1. hydrogen interstitial near the interface between orthorhombic HfO₂(100) and amorphous Al₂O₃, z = 0.2 Å into a-Al₂O₃ (z = 0 at interface 1), nearest bonded atoms 1 O at q = +1 and 2 Al at q = -1: HSE06 (remark: one site in one model; the H stays a proton, with its electrons on the stack's own atoms; this method missed its lab check) a_iso (177Hf, atom with the most spin, q = 0) 38.1 MHz
2. a shorted capacitor of wurtzite Al0.67Sc0.33N (0001) between Nb(111) electrodes, 8 cation planes thick, ordered alloy with zigzag chains of the rarer cation, bcc Nb strained to fit the film, abrupt single-domain model: PBEsol on r2SCAN+rVV10 geometries (remark: the same calculation in r2SCAN+rVV10 missed its lab check; the electrode is strained by up to 5.3%; includes any change in the interface's bonding) Φn(P away from electrode) − Φn(P toward electrode) 0.22 eV
3. β-Si3N4(0001) with 6.0 NH2 and 6.0 NH per nm², reaction N-H* + Pt(MeCp)Me3 → N-Pt(MeCp)Me2* + CH4 (first ligand exchange), 1.50 nm² cell: RPBE//r2SCAN+rVV10 (remark: not checked against measurements) ΔE_ads of the pre-reaction complex (negative when bound) 0.36 eV, reaction energy with reactants and products at infinite separation 1.28 eV, reaction energy at the best site found, after byproduct desorption and relative to the separated reactants 1.10 eV, reaction energy from isolated reactants to adsorbed products (before desorption) 1.21 eV, desorption energy E_des of the gaseous product 0.07 eV
4. non-crystalline In-Zn oxide of metal composition In:Zn = 5:1, In atom (bonded to 6 O and 1 H; to 6 O without the defect; 2.06 Å from the defect) at an O vacancy holding one H (charge +1; as H on metal; the missing O was bonded to 3 In and 1 Zn; nearest metals In at 1.8 Å, In at 2.0 Å, Zn at 2.2 Å, In at 2.4 Å and In at 3.4 Å): LAK on r2SCAN geometries (remark: such values missed their lab check, which had only other elements; a learned potential made the glass; includes a lasting rearrangement of the glass; the sign means little, as η is near 1) ¹¹⁵In quadrupole coupling C_Q (eQV_zz/h) -226 MHz
5. polar orthorhombic (Pca21) Hf₀.₅Zr₀.₅O₂ with Ge on 3.12% of the cation sites and Ti on 3.12% of the cation sites, stress-free, one Hf₁₅Zr₁₅GeTiO₆₄ SQS, most favourable unconstrained ferroelectric reversal path identified in a cell of 32 f.u.: r2SCAN+rVV10 (remark: not checked against measurements; may be too low; the saddle is unconfirmed) ferroelectric switching barrier 25.7 meV per formula unit
6. HfZrO4 (Pc), N on O's site next to Si on Hf's site, polar orthorhombic phase, Hf and Zr in alternate (001) planes, charge +3, on the O site with 2 Hf at 2.04 to 2.13 Å and 1 Zr at 2.17 Å: r2SCAN (remark: such values missed their lab check) O 1s initial-state CLS (binding-energy scale, perfect-crystal reference) of one atom at a distance of 2.9 Å from the defect centre 0.51 eV, O 1s initial-state CLS (binding-energy scale, perfect-crystal reference) of one atom at a distance of 3.2 Å from the defect centre 0.50 eV, O 1s initial-state CLS (binding-energy scale, perfect-crystal reference) of one atom at a distance of 3.5 Å from the defect centre 0.52 eV, O 1s initial-state CLS (binding-energy scale, perfect-crystal reference) of one atom at a distance of 3.6 Å from the defect centre 0.70 eV, O 1s initial-state CLS (binding-energy scale, perfect-crystal reference) of one atom at a distance of 3.7 Å from the defect centre 0.41 eV, O 1s initial-state CLS (binding-energy scale, perfect-crystal reference) of one atom at a distance of 4.0 Å from the defect centre 0.43 eV
7. polar orthorhombic (Pca21) ZrO2 with Y on 3.12% of the cation sites and H on 1.56% of the anion sites, stress-free, one quasi-random Zr31YO63H cell, single domain, axis 1 the long one and 3 along the polarization as counted from fluorite: r2SCAN (remark: not checked against measurements) d33 -1.8 pm/V, d31 -3.5 pm/V, d32 -3.0 pm/V, d15 -3.5 pm/V, d24 8.4 pm/V, d33,f (clamped film, along c) -3.78 pm/V
8. α-aluminium oxide, carbon–yttrium defect pair (C_O–Y_Al), charge 0, spin 1, about C1 symmetry, nucleus: Al with 5 O at 1.85 to 2.03 Å and 1 C at 1.93 Å, 1.93 Å from the atom with the most spin: DD-PBE0 on HSE06 geometries e²qQ/h of ²⁷Al -12.0 MHz, integrated spin magnetization in the atom's Voronoi volume 0.010 electrons
9. F/W(100) with 1.3 F atoms nm⁻² adsorbed on the originally clean surface, reaction F(g) → F(surface), 0.80 nm² supercell: rev-vdW-DF2//r2SCAN+rVV10 (remark: r2SCAN+rVV10 missed its lab check; r2SCAN+rVV10's magnetism here may be an artefact) mean ΔE_rxn from zero up to this coverage -5.61 eV
10. dimer-reconstructed Ge(100)-(2×1) surface, each dimer atom capped by one H, after uptake of 3.1 HCl nm⁻², 1.28 nm² supercell: r2SCAN+rVV10 (remark: a rebuilt layer, which a real surface needn't reach; this method missed its lab check on level shifts) modification-induced vacuum level shift, measured against the potential deep inside the slab 0.92 eV
11. SiH₃CH₃* → SiH₂CH₃* + H* on CoSi₂(111), Si-terminated, 3.4 acac nm⁻² precoverage, 1.49 nm² cell, acac: acetylacetonate: optB88-vdW//rev-vdW-DF2 (remark: the same calculation in rev-vdW-DF2 missed its lab check on clean surfaces' barriers; the surface itself rearranges; the layer has a lower arrangement that the search missed; the reactant is unbound in this method, so this means little) Ea from the adsorbed reactant 0.71 eV
12. monoclinic indium gallium zinc oxide (P2/m), aluminum–oxygen defect pair (Al_Zn–Oᵢ), ordered cation arrangement, net magnetization 0 μB (q = +1), 1 μB (q = 0), local-minimum rather than ground-state structure for q = +1: r2SCAN (remark: a lower electronic state was found; one charge is never the lowest (negative U); one vibration describes it poorly; from an extrapolated curve; such barriers missed their lab check, and real ones can be far lower) electron capture barrier Eb (classical, CCD, initial charge state q = +1) 0.45 eV
13. As vacancy near the pseudomorphic In₀.₅Ga₀.₅P/GaAs(001) interface, 4.9 Å deep in GaAs, measured from interface 1, 4-fold coordinated by Ga: r2SCAN (remark: one site in one model; the defect moves or rebonds away from this site; not converged with the cell's size; the same calculation in HSE06 missed its lab check) Fermi level position above the GaAs VBM where the stable charge state changes between -1 and -3 0.63 eV
14. amorphous Ga-Zn oxide (Ga:Zn = 1:2), O atom (of a hydroxyl; neighbours Zn at 1.91 Å (which has 4 O), Zn at 1.96 Å (4 O); H at 0.984 Å; 0.98 Å from the defect) at interstitial H (charge +1; as a hydroxyl; nearest metals Zn at 2.3 Å, Zn at 2.4 Å, Ga at 2.5 Å, Zn at 2.8 Å and Zn at 3.0 Å), 1 eV broadening, energy scale calibrated to ZnO's measured peak: LAK with a full core hole on r2SCAN geometries (remark: such values missed their lab check; a learned potential made the glass) oxygen K-edge XAS onset (0.25 Mb cross-section threshold) 533.32 eV, O K-edge XAS intensity-weighted average energy (IWAE, 528–548 eV) 539.47 eV, X-ray absorption peak energy Ep (O K edge, 1st of 3 peaks) 535.9 eV, position of the 2nd of 3 oxygen K-edge absorption peaks 538.3 eV, E_peak (O K-edge absorption, peak 3 of 3) 545.3 eV
15. low quartz (silicon dioxide), sulfur–zirconium defect pair (S_O–Zr_Si), charge state +2: r2SCAN (remark: such values missed their lab check) O 1s BE shift vs. defect-free bulk in the initial-state approximation (single atom 4.1 Å from the defect centre, higher-valued of 2 environments at this distance) 1.95 eV, O 1s initial-state CLS (binding-energy scale, perfect-crystal reference) of one atom at a distance of 4.2 Å from the defect centre 2.93 eV, Si 2p initial-state CLS (binding-energy scale, perfect-crystal reference) of one atom at a distance of 4.9 Å from the defect centre 2.30 eV, Si 2p initial-state CLS (binding-energy scale, perfect-crystal reference) of one atom at a distance of 5.2 Å from the defect centre 1.96 eV
16. In_Hf defect near the interface between amorphous HfO₂ and the amorphous InGaZnO₄ beneath it, a-HfO₂ side, 1.5 Å from interface 1, site with 6 O nearest neighbors: HSE06 (remark: one site in one model; shallow levels aren't counted; includes a wider rearrangement of the stack) preferred charge state for a Fermi level at the valence band top of amorphous InGaZnO₄ 1 e, q at EF = E_CBM of amorphous InGaZnO₄ -1 e
17. monoclinic zirconium oxide, hafnium–oxygen defect pair (Hf_Zr–Oᵢ), charge -1, spin 1/2, about C1 symmetry, nucleus: Zr with 8 O at 2.07 to 2.36 Å, 2.21 Å from the atom with the most spin: r2SCAN on HSE06 geometries (remark: this charge is never the stable one) ⁹¹Zr quadrupole coupling constant CQ 15.4 MHz, integrated spin magnetization in the atom's Voronoi volume -0.013 electrons
18. 4H-carborundum (P6₃mc), silicon–carbon defect pair (Si_C–Cᵢ), 4H polytype, charge +1, spin 1/2, on the quasi-cubic site of C, about Cs symmetry, nucleus: Si with 4 C at 1.80 to 1.89 Å, 1.8 Å from the atom with the most spin: HSE06 (remark: this charge is never the stable one) integrated spin magnetization in the atom's Voronoi volume 0.001 electrons, s-projected spin magnetization within the atom's PAW sphere -0.003 electrons, site-projected net spin of p character (PAW sphere) -0.008 electrons, d contribution to the site's PAW-sphere spin magnetisation 0.006 electrons
19. gaseous La(OEt)3, name: triethoxolanthanum: ωB97M-V//ωB97X-D3(BJ) (remark: not checked against measurements) vertical ionisation energy (VIE) 9.03 eV, adiabatic IP 8.07 eV, electron affinity (vertical) 0.26 eV, EA_ad 0.35 eV, first VDE of the corresponding monoanion 0.49 eV
20. rhombohedral LaAlO3 (R-3c), interstitial H, charge -1, Ci symmetry, local vibrational mode: the 2nd highest of 3: HSE06 at r2SCAN's lattice ω_harm (80-site cell, 1 k-point) 1127 cm^-1
21. the reaction CH2CHCHCH* → CH2CHCCH* + H* on Rh(100): optB88-vdW//rev-vdW-DF2 (remark: not checked against measurements) reaction energy relative to isolated adsorbed species, without coadsorbate interactions -0.25 eV
22. the reaction Ti(N(CH3)2)2Cl2* → Ti(N(CH3)2)Cl2* + N(CH3)2* on Al-terminated Al3Ti(110) precovered with 2.9 N(CH3)2 per nm², 1.4 nm² cell: harmonic transition-state theory on RPBE//rev-vdW-DF2 (remark: the layer rearranges into a higher form than its reference, and a lower one may exist; may be too fast, as any rise to the separated fragments isn't counted) log10(reaction probability per collision from the gas) at 300 °C, site blocking by the layer ignored -40.1
23. initially clean Mo(110) surface with Cl at a coverage of 3.6 × 10¹⁴ cm⁻², recoil ejection of MoCl from the surface, MoCl kicked as a unit along the outward surface normal, shared ligands included, bound by 10 Mo-Mo and 2 Cl-Mo bonds, Mo 1.92 Å below the topmost atom, 0.84 nm² supercell, T = 0 K, one 9.604 eV recoil trajectory: r2SCAN molecular dynamics maximum substrate atom displacement at the moment of MoCl escape 0.24 Å
24. SiF₄ adsorbed on the Ir(100) surface: r2SCAN+rVV10//rev-vdW-DF2 (remark: the same calculation in rev-vdW-DF2 missed its lab check on binding energies) free energy of adsorption with harmonic vibrational contributions at 200 °C and 10 Pa 0.75 eV, free energy of adsorption with harmonic vibrational contributions at 300 °C and 10 Pa 0.96 eV, free energy of adsorption with harmonic vibrational contributions at 400 °C and 10 Pa 1.17 eV
25. polar orthorhombic Hf₀.₅Zr₀.₅O₂ (space group 29) with cation-site Sr at 3.12% and compensating O vacancies on 1.56% of the O sublattice, polar-phase (111) in-plane lattice, ε∥ = +2%, this phase in its lowest-energy epitaxial orientation, single quasirandom Zr₁₆Hf₁₅SrO₆₃ supercell: r2SCAN+rVV10 effective coordination number of Sr 6.3, average bond length lav of Sr 2.456 Å, effective coordination number of Hf 6.6, average bond length lav of Hf 2.138 Å, effective coordination number of Zr 6.5, average bond length lav of Zr 2.150 Å
26. SiH₂I₂* dissociation to SiH₂I* + I* on the Ru/Si termination of CsCl-type RuSi(110), I-precovered at 5.1 nm⁻², supercell area of 0.97 nm²: optB88-vdW//rev-vdW-DF2 (remark: not checked against measurements) reaction energy relative to isolated adsorbed species, without coadsorbate interactions -0.28 eV
27. bare AlN(10-10), surface Al atom (bonded to 3 N, and to F of the adsorbate; 0.1 Å above the adsorbate-free surface's top heavy atom) beside reacted hexafluoroacetylacetone (enol) (split into C5H2F5O2 (on Al and N) and F (on Al)), coverage 1.08 per nm²: r2SCAN on r2SCAN+rVV10 geometries (remark: other products may be lower) Bader charge on Al in the ground state 2.43 e, Al Bader charge (core-hole state, incl. hole charge) 2.78 e
28. non-crystalline In-Ga oxide of metal composition In:Ga = 1:1, O atom (bonded to 3 Ga; 2.92 Å from the defect) at an O vacancy holding one H (charge -1; as H on metal; the missing O was bonded to 1 In and 2 Ga; nearest metals Ga at 1.7 Å, In at 2.0 Å, Ga at 3.0 Å, Ga at 3.5 Å and Ga at 3.5 Å): HSE06 on r2SCAN geometries (remark: such values missed their lab check; a learned potential made the glass; it may ionize in a larger cell; metals trap two of the electrons, and in HSE06 such forms are almost never as stable as charge +1; includes a lasting rearrangement of the glass) electric quadrupole coupling constant C_Q of the O-17 nucleus 4.14 MHz
29. gaseous Nb(vinyl)Cl4, name: tetrachloro(vinyl)niobium: binary-encounter-Bethe (BEB) theory on G0W0 levels//ωB97X-D3(BJ) (remark: not checked against measurements) total electron-impact ionization cross section Q_ion(12 eV) 0.489 Å², total electron-impact ionization cross section Q_ion(15 eV) 3.49 Å², total electron-impact ionization cross section Q_ion(20 eV) 9.30 Å², total electron-impact ionization cross section Q_ion(30 eV) 16.9 Å², total electron-impact ionization cross section Q_ion(50 eV) 22.6 Å², total electron-impact ionization cross section Q_ion(70 eV) 23.5 Å²
30. gas-phase reaction AlH₂Cl + H₂ → AlH₃ + HCl: collision-limit rate theory on ωB97M-V//ωB97X-D3(BJ) (remark: this method missed its lab check on rates; no saddle was found, and the real rate may be far lower) upper-bound log₁₀[k∞(100 °C)/(cm³ molec⁻¹ s⁻¹)] -29.8, upper-bound log₁₀[k∞(200 °C)/(cm³ molec⁻¹ s⁻¹)] -25.4, upper-bound log₁₀[k∞(300 °C)/(cm³ molec⁻¹ s⁻¹)] -22.4, upper-bound log₁₀[k∞(400 °C)/(cm³ molec⁻¹ s⁻¹)] -20.4
31. bixbyite indium sesquioxide (Ia3̄), zinc–vacancy defect pair (Zn_In–Vac_In), first In site 6-coordinate by O, mean 2.18 Å, second In site 6-coordinate by O, mean 2.19 Å, spin-only moments 4 μB (charge +2) and 3 μB (charge +1): HSE06 (remark: the same atoms are lower as another defect; the spin is unsure; such values missed their lab check) ħω_eff, charge state q = +2, along the +2/+1 configuration coordinate 26 meV, Franck–Condon shift dFC in charge state +1, from the geometry of charge state +2 1.07 eV, dimensionless Huang–Rhys coupling constant S for the defect relaxing in charge state +1 from its charge +2 geometry 32, ħω_eff, charge state q = +1, along the +2/+1 configuration coordinate 30 meV, emission bandwidth at 0 K for electron capture by a center of charge +2 0.47 eV
32. non-crystalline In-Ga oxide of metal composition In:Ga = 1:2, O atom (bonded to 2 In and 1 Ga; 3.94 Å from the defect) at interstitial H (charge -1; as a hydroxyl; nearest metals Ga at 2.4 Å, Ga at 2.6 Å, In at 2.7 Å, Ga at 2.9 Å and In at 2.9 Å): r2SCAN (remark: such values missed their lab check; a learned potential made the glass; metals trap two of the electrons, and in HSE06 such forms are almost never as stable as charge +1; includes a lasting rearrangement of the glass) electric quadrupole coupling constant C_Q of the O-17 nucleus 5.23 MHz, electric field gradient asymmetry parameter 0.30